First-principles data

Task: estimate the RPA on r2SCAN's orbitals result for an excess Li atom in non-crystalline HfAl$_2$O$_5$ (q = +1, cell-to-cell mean) (remark: not checked against measurements; a learned potential made the glass; from 1 of 2 cells).
Answer: change from r2SCAN in the barrier to migrate 10 Å from the lowest site 0.12 eV